Crystal & Symmetry & System & Theory & Remark & Energy of formation [eV] \\
\hline
BiSb$_{3}$Se$_{3}$Te$_{3}$ & Cm, monoclinic & point defect V$_{\mathrm{Sb}}^{×}$ (site 1 of 3), vs. pure elements, 30 atoms/cell & PBE+D3(BJ) & - & 2.11 \\
L21 AlRu$_{2}$Nb & - & point defect Al$_{\mathrm{Ru}}^{×}$, vs. pure elements, 32 atoms/cell & PBEsol & doubtful: it includes the strain energy of another functional's geometry & 1.34 \\
lithium bromide & I4/mmm, tetragonal & point defect V$_{\mathrm{Br}}^{×}$, in-plane strain: +2% biaxial, plane: (001), cell size: 32 atoms, μ_Br at the Br-rich limit & r²SCAN & doubtful: it includes the strain energy of another functional's geometry & 4.63 \\
MoW$_{3}$S$_{4}$Se$_{4}$ & P1, triclinic & point defect Se$_{\mathrm{i}}^{×}$, vs. pure elements, 24 atoms/cell & MACE-MPA-0+D3(BJ) (machine-learned potential) & - & 2.00 \\
W$_{2}$Zr & I4$_{1}$/amd, tetragonal & point defect V$_{\mathrm{Zr}}^{×}$, in-plane strain: -2.4% biaxial, plane: (001), cell size: 24 atoms, μ_W at the W-rich limit & PET-OMat-S (machine-learned potential) & - & 4.88 \\
SnSSe & P3m1, trigonal & point defect V$_{\mathrm{Se}}^{×}$ (site 2 of 2), vs. pure elements, 24 atoms/cell & vdW-DF & doubtful: it includes the strain energy of another functional's geometry & 0.69 \\
Hg$_{6}$SSe$_{2}$Te$_{3}$ & P3m1, trigonal & point defect V$_{\mathrm{Se}}^{×}$ (site 2 of 2), vs. pure elements, 36 atoms/cell & rVV10 & doubtful: it includes the strain energy of another functional's geometry & 0.76 \\
BiSb$_{3}$Te$_{6}$ & - & point defect Sb$_{\mathrm{Te}}^{×}$ (site 5 of 6) in a sheet, vs. pure elements, 20 atoms/cell & LDA & - & 0.97 \\
ordered Sn$_{0.25}$Si$_{0.25}$Ge$_{0.5}$ & Pmn2$_{1}$, orthorhombic & point defect V$_{\mathrm{Sn}}^{×}$, vs. pure elements, 32 atoms/cell & r²SCAN & - & 2.82 \\
PbMgSeTe & R3m, rhombohedral & point defect V$_{\mathrm{Se}}^{×}$, vs. pure elements, 28 atoms/cell & PW91 & doubtful: it includes the strain energy of another functional's geometry & 2.54 \\
Pb$_{2}$La$_{3}$Ca$_{3}$ & R-3m, rhombohedral & point defect V$_{\mathrm{La}}^{×}$, vs. pure elements, 32 atoms/cell & PET-OMat-S (machine-learned potential) & - & 0.91 \\
GaIn$_{2}$AsSb$_{2}$ & Pm, monoclinic & point defect Ga$_{\mathrm{As}}^{×}$ (next to 4 In), vs. pure elements, 24 atoms/cell & PBE & doubtful & 1.31 \\